Zr4AlC3 [P63/mmc], dilute B solute
functional: r²SCAN
C-site substitutional solution enthalpy of B: -0.15 eV
enthalpy of solution of B substituting for C at the solubility limit: 1.09 eV
B_C defect relaxation volume ΔV_rel: 3.7 Å^3

Nb10C7 [C2/m], dilute B solute
functional: LDA
C-site substitutional solution enthalpy of B: -0.88 eV
enthalpy of solution of B substituting for C at the solubility limit: 0.62 eV
B_C defect relaxation volume ΔV_rel: 1.8 Å^3

rhombohedral Ti3NbC2 [R-3m, No. 166], dilute B dopant
functional: r²SCAN
C-site substitutional solution enthalpy of B: -1.35 eV
enthalpy of solution of B substituting for C at the solubility limit: 0.46 eV
B_C defect relaxation volume ΔV_rel: 2.3 Å^3

monoclinic HfNb5C6 [C2/m, No. 12], dilute B dopant
functional: r²SCAN
C-site substitutional solution enthalpy of B: 0.15 eV
enthalpy of solution of B substituting for C at the solubility limit: 0.73 eV
B_C defect relaxation volume ΔV_rel: 1.9 Å^3